DFT-PBE gives MnFeCo3Ni3 in P4mm a net magnetic moment of 1.36 μB/atom.
rev-vdW-DF2 gives Sn4SSe3 in Pm (at 2 GPa) a hole mass (harmonic mean over directions) of 0.165 m_e.
DFT-PBE predicts that V3C2F in P-4m2 (+2.4% biaxial strain in the (001) plane, other dimensions held) has a computed band gap of 0.00 eV.
DFT-PBEsol predicts that inverse perovskite Ba3PbO (-2.4% biaxial strain in (001), no Poisson relaxation) has a mean distance to the nearest neighbour of 2.886 Å, a shortest distance from Pb to its first shell of neighbours of 3.752 Å and a longest distance from Pb to its first shell of neighbours of 3.799 Å.